A Rh_Hf center in m-HfO2 (charge +1, spin 1, about C1 symmetry, nucleus: O with 1 Rh at 1.84 Å and 2 Hf at 2.31 to 2.33 Å, 1.84 Å from the atom with the most spin) was studied in HSE06 hybrid DFT, where its ¹⁷O A_iso equals -18.1 MHz, its electron–nuclear dipolar coupling constant T for ¹⁷O (A∥ = A_iso + 2T) equals -22.3 MHz, its net spin within the atom's Voronoi cell equals 0.450 electrons, its s-orbital spin population in the atom's PAW sphere equals 0.007 electrons and its p-orbital spin population in the atom's PAW sphere equals 0.369 electrons. Within G0W0@ωB97X-D3(BJ)//ωB97X-D3(BJ), gaseous VO(NH2)2 (name: diamidooxovanadium) (remark: not checked against measurements) is found to have a vertical ionization energy from occupied level 7 (counted from the HOMO, degenerate levels as one) of 13.6 eV, a vertical ionization energy from occupied level 8 (counted from the HOMO, degenerate levels as one) of 13.9 eV, a vertical ionization energy from occupied level 9 (counted from the HOMO, degenerate levels as one) of 14.0 eV, a vertical ionization energy from occupied level 10 (counted from the HOMO, degenerate levels as one) of 16.6 eV, a vertical ionization energy from occupied level 11 (counted from the HOMO, degenerate levels as one) of 26.2 eV and a vertical ionization energy from occupied level 12 (counted from the HOMO, degenerate levels as one) of 27.4 eV. a free-standing (-111) slab of monoclinic (P21/c) HfO2 with 6 cation layers (clean surfaces, 2 Lu substituting for Hf and 1 O vacancy per 44 Å² cell, dopants in the subsurface (second) cation layer) was studied in r2SCAN+rVV10 (remark: not checked against measurements; includes a move of the O vacancy to the surface), where its mean change on doping in the bond vectors of cation layer 1, counted from the face near the dopants equals 0.82 Å, its mean change on doping in the bond vectors of cation layer 2, counted from the face near the dopants equals 0.37 Å, its mean change on doping in the bond vectors of cation layer 3, counted from the face near the dopants equals 0.15 Å, its mean change on doping in the bond vectors of cation layer 4, counted from the face near the dopants equals 0.08 Å, its mean change on doping in the bond vectors of cation layer 5, counted from the face near the dopants equals 0.04 Å and its mean change on doping in the bond vectors of cation layer 6, counted from the face near the dopants equals 0.03 Å. Antimony diffusion via vacancies in cubic Ir [Fm-3m, no. 225] (occupying the Ir lattice site, associated with a missing Ir atom) was studied in RPBE on r2SCAN geometries (remark: the same calculation in r2SCAN missed its lab check on differences between solutes), where its activation energy for diffusion including vacancy formation, thermal equilibrium vacancies equals 3.40 eV and its E_a for diffusion at constant c_v equals 1.92 eV. adsorbed SiF3 on the Si-terminated (110) surface of Mo3Si at a preadsorbed Si coverage of 14.8 atoms nm⁻² (simulation cell of 1.35 nm² in the surface plane) was studied in rev-vdW-DF2 (remark: the surface itself rearranges; the layer has a lower arrangement that the search missed), where its d_min(Si_ads-Si_surf) equals 2.33 Å and its max. F-Si bond length (adsorbate) equals 1.60 Å. The C_Al-C_Al associate in alpha-Al2O3 (charge +3, spin 1/2, about C1 symmetry, nucleus: O with 3 Al at 1.80 to 1.84 Å, 2.63 Å from the atom with the most spin) was studied in HSE06 hybrid DFT, where its ¹⁷O A_iso equals -6.48 MHz, its electron–nuclear dipolar coupling constant T for ¹⁷O (A∥ = A_iso + 2T) equals -5.04 MHz, its quadrupolar coupling constant χ of oxygen-17 equals 3.83 MHz, its η equals 0.31, its net spin within the atom's Voronoi cell equals 0.027 electrons and its s-orbital spin population in the atom's PAW sphere equals 0.001 electrons. The Se_Si-Bi_Si associate in Si (net spin moment: 0 μB for charge +1, 1 μB for charge 0) was studied in r2SCAN meta-GGA (remark: it has rearranged away from the named sites; such values missed their lab check), where its relaxation energy in charge state +1, from the equilibrium geometry of charge state 0 equals 0.04 eV, its Huang–Rhys S of the final charge state +1 after a vertical transition at the geometry of charge state 0 equals 1.9, its ħΩ (charge +1, +1/0 configuration coordinate) equals 22 meV, its relaxation energy in charge state 0, from the equilibrium geometry of charge state +1 equals 0.04 eV, its Huang–Rhys S of the final charge state 0 after a vertical transition at the geometry of charge state +1 equals 1.8 and its ħΩ (charge 0, +1/0 configuration coordinate) equals 21 meV. Within r2SCAN+rVV10, W on Al's site in GaAlSb2 [P-4m2] (an ordered alloy) (remark: the spin is unsure) is found to have a number of singly occupied orbitals in the +1 charge state of 2, a number of singly occupied orbitals in the -1 charge state of 0.0 and a local magnetic moment on the W atom in charge state +1, within its PAW sphere of 1.70 μ_B. Within ωB97X-D3(BJ), gaseous Te(NEtMe)2⁺ (doublet, cation of: bis(ethylmethylamido)tellurium) (remark: the ion is at best metastable) is found to have a zero-point energy correction of 6.062 eV. Within transition-state theory on RPBE with PBEsol's prefactor, a lone Hf adatom on stepped Pt(111) at the B step (triangular microfacet) (remark: the same calculation in r2SCAN+rVV10 missed its lab check on barriers; a lower route may have been missed; the adatom is metastable, as it's lower once it enters or rearranges the surface; only a scale, as the barrier is under 3 kT) is found to have a per-path rate constant for adatom hopping on the terrace at 400 °C of 1.2e+11 s⁻¹. Within rev-vdW-DF2, the splitting of surface-bound AlI3 into adsorbed AlI2 and one iodine adatom on the aluminum-terminated (110) face of Al3Ti precovered with 8.6 bromine atoms per square nanometer (simulation cell of 1.4 nm² in the surface plane) (remark: this method missed its lab check on clean surfaces' barriers; the surface itself rearranges; the layer rearranges into a lower form than its reference; an adsorbed state may be short-lived; it may split as it lands; the layer has a lower arrangement that the search missed; counts from the reactant's rearranged layer; the top may be too high, as its layer is in a higher form than the reactant's; may include a further rebuilding of the surface) is found to have a transition-state energy relative to the adsorbed reactant of 1.59 eV. The H_i-Va_Be associate in bromellite (BeO) (Cs geometry, charge q = -1) was studied in HSE06 at r2SCAN's lattice, where its H-O bond distance at the defect site equals 0.992 Å and its d(H···O) from the defect H to the closest acceptor it faces equals 2.107 Å. Within HSE06 ΔSCF on r2SCAN geometries, an O atom (neighbours Ga at 1.81 Å (which has 5 O), Ga at 1.83 Å (3 O), In at 2.17 Å (5 O); 3.46 Å from the defect) at an O vacancy holding one H (charge -1; as H on metal; the missing O was bonded to 3 Ga; nearest metals Ga at 1.7 Å, Ga at 2.0 Å, Ga at 2.2 Å, Ga at 3.0 Å and Zn at 3.3 Å) in non-crystalline InGaZnO4 formed by cooling at 3 kelvin per picosecond (remark: not checked against measurements; a learned potential made the glass; metals trap two of the electrons, and in HSE06 such forms are almost never as stable as charge +1; without the cell's charged background, about 0.2 eV higher per unit of positive charge) is found to have an O 1s core-level shift (CLS) from the mean O binding energy in the pristine film of -0.14 eV. (10-10)-oriented wurtzite ZnO with H adsorbed on its bare surface to an areal density of 11.9 nm⁻² (lateral cell area of 1.34 nm²) was studied in r2SCAN+rVV10 (remark: a rebuilt layer, which a real surface needn't reach; from a provisional projection), where its mean H-Zn ICOHP for added H bonded to 2 Zn equals -1.76 eV and its ICOBI bond index of the H–Zn bonds, averaged over added H with Zn coordination number 2 equals 0.26. The reaction Si-O + CH3OH → Si-OCH3 + H-O of one molecule with one Si-O bond in PSG with a 1:8 P:Si atomic ratio (modeled as Si32P4O74) (one typical bond, r = 1.61 Å, θ(Si–O–Si) = 162°, nearest neighbors of attacked Si: 4 O, of leaving O: 2 Si) was studied in rev-vdW-DF2 on r2SCAN+rVV10 geometries (remark: the same calculation in r2SCAN+rVV10 missed its lab check on reaction energies; the glass is a bond-switching model), where its ΔE_rxn (vs. free molecule + empty glass, negative = favourable) equals 0.52 eV. polar orthorhombic (Pca21) ZrO2 with Ge on 6.25% of the cation sites and Sn on 6.25% of the cation sites (stress-free, one quasi-random Zr28Ge2Sn2O64 cell) was studied in DFT (PBEsol) (remark: not checked against measurements), where its mean optical dielectric constant equals 5.41. the reaction SiHC(CH3)(NCH3)2* → SiC(CH3)(NCH3)2* + H* on Ni/Si-terminated NiSi(010) (axes b < a < c) was studied in optB88-vdW//rev-vdW-DF2 (remark: not checked against measurements; the surface itself rearranges; a pose that displaces a surface atom is lower), where its reaction energy E_rxn, non-interacting separate adsorbates equals 0.02 eV. Within PBEsol ΔSCF on r2SCAN+rVV10 geometries, a C atom (bonded to 3 H and C; 0.4 Å below the adsorbate-free surface's top heavy atom; one of 2 alike) of intact adsorbed AlEt3 on SiO2 (amorphous, dried, strained and exposed Si, free OH: 1.4/nm²) (coverage = 0.69/nm2) (remark: not checked against measurements; one small patch, and a learned potential made the glass; the surface is metastable, as it has a lower form; at best metastable, as a reacted form is lower) is found to have a C 1s BE shift from gas-phase Et3Al (reference atom: C bonded to 3 H and C) of -0.83 eV. Within RPBE//rev-vdW-DF2, the surface reaction CH3CH2I_ads → C2H5_ads + I_ads on Mo(110) with 2.9 × 10¹⁴ cm⁻² of preadsorbed (CH3)3CN (simulation cell of 1.75 nm² in the surface plane) is found to have a reverse activation barrier from the separately adsorbed products of 1.94 eV. Within PBE0-D3(BJ)//ωB97X-D3(BJ), the abstraction reaction SiCl(CH3)3 + O → SiCl(CH2)(CH3)2 + OH in the gas phase (remark: the same calculation in ωB97M-V missed its lab check on activation energies) is found to have an activation enthalpy at 298 K relative to the separated reactants on the triplet surface of 1.8 kJ mol⁻¹. An O atom (in HO2; bonded to H and O, and to Ti of the surface; donating an H bond to O) of the adsorbed product of the step OH* + H2O2 → OOH* + H2O on hydroxylated anatase TiO2(001), with 4.7 terminal OH per nm² (coverage 0.78 per nm²) was studied in r2SCAN on r2SCAN+rVV10 geometries (remark: the real surface's full reconstruction is left out; the product may have lower forms; less sure, as electrons probably drifted into a level that the hole pulls down), where its q_Bader(O) with the core hole (hole charge included) equals -0.44 e and its screening electrons gained by the adsorbate with the core hole (Bader count, which overstates charge transfer) equals 0.42. a 5-cation-layer (10-10) free-standing slab of La2O3 in the hexagonal P-3m1 phase (hkl relative to a 3.9 Å × 3.9 Å × 6.1 Å cell, unpassivated) was studied in HSE06 on r2SCAN+rVV10 geometries (remark: this method missed its lab check; the k-mesh can miss a band edge), where its ionization energy from the bulk VBM at the surface with the higher vacuum level equals 6.34 eV and its ionisation energy I from bulk E_v at the face with lower E_vac equals 6.31 eV. Within optB88-vdW on rev-vdW-DF2 geometries, an ordered monolayer of the carboxylic acid C12H25NO2 (R-COOH → RCOO* + ½ H2, R = 11-aminoundecyl) on clean Ru(0001) (molecular coverage 5.29 nm⁻², 1 per periodic cell) (remark: this kind of calculation missed its lab check; such changes were mostly too negative; noisy by about 0.05 eV) is found to have a work function change upon coating of -2.18 eV. Within ωB97M-V/SMD//B3LYP-D4, the aqueous cleavage of the Si-O bond of Si(OH)3-OC(O)CH3 (a cluster model of deposited SiO2) by acid hydrolysis with H3O⁺ (extra explicit waters: 3, etchant: 1 M, mechanism: associative) (remark: this method missed its lab check; probably too high, as the hydronium must stay beside the bond) is found to have a Gibbs energy of activation at 25 °C taken as the largest increase from the reactants or any preceding minimum of 59.9 kJ mol⁻¹, a log₁₀(k_TST/s⁻¹) per bond (25 °C, [etchant] = 1 M) of 2.3 and a decimal logarithm of the second-order Eyring rate coefficient per bond in dm³ mol⁻¹ s⁻¹ at 25 °C and infinite dilution of 2.3. hexagonal Hf [P63/mmc, no. 194] (under uniaxial tension along [10-10], all other stress components relaxed) was studied in r2SCAN meta-GGA (remark: past the first instability in r2SCAN), where its dilatation at 22.5% applied strain in tension equals 6.6 %, its dilatation at 25% applied strain in tension equals 7.0 % and its dilatation at 27.5% applied strain in tension equals 7.2 %. the gas-phase protolysis Mo((CH3)3CN)2(N(CH3)2)2 + CH3OH → Mo((CH3)3CN)2(N(CH3)2)(CH3O) + HN(CH3)2 was studied in transition-state theory with Eckart tunneling on ωB97M-V//ωB97X-D3(BJ) (remark: this method missed its lab check on rates), where its high-pressure-limit log₁₀(reaction efficiency per collision) at 100 °C equals -7.3, its high-pressure-limit log₁₀(reaction efficiency per collision) at 200 °C equals -7.2, its high-pressure-limit log₁₀(reaction efficiency per collision) at 300 °C equals -7.1 and its high-pressure-limit log₁₀(reaction efficiency per collision) at 400 °C equals -6.9. the polar Pca2₁ phase of Hf0.25Zr0.75O2 with 3.12 cat.% Ti (fully relaxed, one Zr24Hf7TiO64 special quasirandom structure (SQS), single-domain, x_1 along the long axis and x_3 along P, with P referenced to fluorite) was studied in DFT (PBEsol) (remark: not checked against measurements), where its piezoelectric constant e33 equals -1.64 C/m², its piezoelectric constant e31 equals -1.95 C/m², its piezoelectric constant e32 equals -1.90 C/m², its piezoelectric constant e15 equals -0.35 C/m² and its piezoelectric constant e24 equals 0.76 C/m². Within RPBE on r2SCAN geometries, an extra Zn atom in amorphous Ru46W28N26 (relaxed from the largest voids, mean over sites) (remark: the same calculation in r2SCAN missed its lab check; a learned potential made the glass; the glass settled further at some sites; an estimate, as the glass settled further at some sites; single hops understate the barrier to diffusion) is found to have a dissolution energy at the saddle point of the lowest-barrier hop, relative to bulk Zn of 1.54 eV. An O atom (bonded to 3 Ga; 3.49 Å from the defect) at interstitial H (charge -1; as a hydroxyl; nearest metals Ga at 2.3 Å, Ga at 2.4 Å, Ga at 2.4 Å, Zn at 2.7 Å and Ga at 3.1 Å) in amorphous Ga-Zn mixed oxide with a molar Ga-to-Zn ratio of 5:1 was studied in LAK on r2SCAN geometries (remark: such values missed their lab check; a learned potential made the glass; metals trap two of the electrons; includes a lasting rearrangement of the glass), where its ¹⁷O quadrupolar coupling constant C_Q equals 5.01 MHz. Within DD-RSH-CAM + a hydrogenic model with r2SCAN's band mass, a Zn_Bi center in rhombohedral Bi2Te3 (remark: spin-orbit coupling matters here, and is left out; this method missed its lab check) is found to have a (0/−1) CTL above the VBM of 0.00 eV and a (0/−1) CTL below the CBM of 0.70 eV. Within r2SCAN+rVV10 on rescaled r2SCAN geometries, S at a vacancy trap on the Al sublattice of cubic RhAl [Pm-3m, no. 221] (8 Rh and 5 Al around the sulfur atom) (remark: not checked against measurements; the small cell strains the interstitial, raising its energy) is found to have an interstitial S–vacancy binding energy without zero-point correction (positive = attractive) of 3.65 eV and a trapping energy of interstitial sulfur at the vacancy (positive if trapping is favourable, including r2SCAN zero-point energy) of 3.69 eV. Within r2SCAN meta-GGA, a Sc_Al center in monoclinic Al7BN8 [Cm, no. 8] (ordered alloy, Wyckoff position 4b, coordinated by 4 N at an average distance of 1.90 Å) is found to have a nearest-neighbor Sc-N distance (charge state +2) of 2.01 Å, an off-center displacement of Sc (charge state +2) of 0.61 Å, a nearest-neighbor Sc-N distance (charge state 0) of 2.01 Å, an off-center displacement of Sc (charge state 0) of 0.09 Å, a nearest-neighbor Sc-N distance (charge state -1) of 2.07 Å and an off-center displacement of Sc (charge state -1) of 0.16 Å.